First-principles data

When BaAuIn3 (I4mm, #107) is calculated with r2SCAN, the volume is 27.9 Å³ per atom.

When Pd3TeSe5 (P3m1, #156) is calculated with r²SCAN+D3(BJ), the volume is 20.4 Å³ per atom.